r2SCAN+rVV10 run on cubic silver(I) chloride (AgCl) (space group F-43m) finished: mass density = 4.55 g cm⁻³, E_coh per atom = 2.82 eV per atom; vs lab value: AgCl (Fm-3m): cohesive energy 127 kcal/mol; AgCl (halite type, Fm-3m): density 5.55 g/cm³ (X-ray density)
r2SCAN meta-GGA run on monoclinic EuZr(PO4)2 (space group C2/m) finished: mass density = 4.31 g cm⁻³, energy above the convex hull of competing phases = 23 meV atom⁻¹, E_coh per atom = 6.14 eV per atom
r2SCAN meta-GGA run on Ta2Fe3Al (space group P63/mmc) finished: mass density = 11.27 g cm⁻³, energy above the convex hull of competing phases = -17 meV atom⁻¹, E_coh per atom = 5.82 eV per atom, Fermi-level density of states = 0.53 per eV per atom
DFT (PBE) run on hexagonal Ta3V2Ge3B (space group P63/mcm) finished: mass density = 11.25 g cm⁻³, energy above the convex hull of competing phases = -60 meV atom⁻¹, E_coh per atom = 6.36 eV per atom, Fermi-level density of states = 0.59 per eV per atom
r2SCAN meta-GGA run on monoclinic LiNdS2 (space group C2/m) finished: mass density = 3.97 g cm⁻³, energy above the convex hull of competing phases = 52 meV atom⁻¹
r2SCAN+rVV10 run on rhombohedral AcAlF6 (space group R-3m) finished: mass density = 6.32 g cm⁻³, energy above the convex hull of competing phases = -6 meV atom⁻¹, E_coh per atom = 5.89 eV per atom
r2SCAN meta-GGA run on trigonal MoReN (space group P3m1) finished: mass density = 14.10 g cm⁻³, E_coh per atom = 6.22 eV per atom, Fermi-level density of states = 0.47 per eV per atom
r2SCAN meta-GGA run on Ca2Sc2CAs2 (space group I4/mmm) finished: mass density = 3.76 g cm⁻³, energy above the convex hull of competing phases = -60 meV atom⁻¹, E_coh per atom = 4.89 eV per atom, Fermi-level density of states = 0.02 per eV per atom
r2SCAN meta-GGA run on MgClF (space group P213) finished: mass density = 2.99 g cm⁻³, energy above the convex hull of competing phases = 109 meV atom⁻¹, E_coh per atom = 4.19 eV per atom
r2SCAN+rVV10 run on cubic Cs3TaTe4 (space group I-43m) finished: mass density = 4.84 g cm⁻³, energy above the convex hull of competing phases = 62 meV atom⁻¹, E_coh per atom = 3.57 eV per atom
r2SCAN meta-GGA run on FeCo2Ir2 (space group R-3m) finished: mass density = 14.52 g cm⁻³, E_coh per atom = 5.66 eV per atom, Fermi-level density of states = 0.753 per eV per atom
r2SCAN meta-GGA run on Gd2CCl (space group R-3m) finished: mass density = 7.41 g cm⁻³, energy above the convex hull of competing phases = -48 meV atom⁻¹, E_coh per atom = 5.52 eV per atom, Fermi-level density of states = 0.24 per eV per atom
r2SCAN+rVV10 run on Pd2Se3S (space group P21) finished: mass density = 6.29 g cm⁻³, energy above the convex hull of competing phases = 15 meV atom⁻¹, E_coh per atom = 3.66 eV per atom
DFT (PBE) run on hexagonal LuIr3Ge2 (space group P6/mmm) finished: mass density = 14.42 g cm⁻³, energy above the convex hull of competing phases = 119 meV atom⁻¹, E_coh per atom = 6.13 eV per atom, Fermi-level density of states = 0.26 per eV per atom
r2SCAN meta-GGA run on hexagonal ScMn6Ga4Sn2 (space group P6/mmm) finished: mass density = 6.92 g cm⁻³, energy above the convex hull of competing phases = 32 meV atom⁻¹, E_coh per atom = 3.41 eV per atom, Fermi-level density of states = 0.53 per eV per atom
r2SCAN+U+rVV10 run on rhombohedral Na3Cr4F12 (space group R-3) finished: mass density = 3.43 g cm⁻³, energy above the convex hull of competing phases = 54 meV atom⁻¹
DFT (PBE) run on monoclinic K5Hg2 (space group C2/c), spin-paired calculation finished: mass density = 2.71 g cm⁻³, E_coh per atom = 0.83 eV per atom, Fermi-level density of states = 0.53 per eV per atom
r2SCAN meta-GGA run on RbScO2 (space group R-3m) finished: mass density = 4.60 g cm⁻³, energy above the convex hull of competing phases = -39 meV atom⁻¹, E_coh per atom = 5.55 eV per atom
r2SCAN meta-GGA run on hexagonal MgZnS2 (space group P63mc) finished: mass density = 3.31 g cm⁻³, energy above the convex hull of competing phases = 99 meV atom⁻¹, E_coh per atom = 3.50 eV per atom
r2SCAN meta-GGA run on K2SnSb2Te6 (space group P-31m) finished: mass density = 4.84 g cm⁻³, energy above the convex hull of competing phases = 38 meV atom⁻¹, E_coh per atom = 2.63 eV per atom, Fermi-level density of states = 0.22 per eV per atom
r2SCAN+rVV10 run on orthorhombic KNaCaCl4 (space group Imma) finished: mass density = 1.92 g cm⁻³, energy above the convex hull of competing phases = 72 meV atom⁻¹, E_coh per atom = 3.78 eV per atom
r2SCAN+U run on monoclinic Li2Ni3RuO8 (space group C2/m) finished: mass density = 5.00 g cm⁻³, energy above the convex hull of competing phases = 12 meV atom⁻¹
r2SCAN meta-GGA run on monoclinic Li2PbO2 (space group C2/m) finished: mass density = 5.94 g cm⁻³, energy above the convex hull of competing phases = 78 meV atom⁻¹, E_coh per atom = 3.94 eV per atom
r2SCAN+D4 run on triclinic AlSe4S2Br3 (space group P-1) finished: mass density = 3.32 g cm⁻³, energy above the convex hull of competing phases = 34 meV atom⁻¹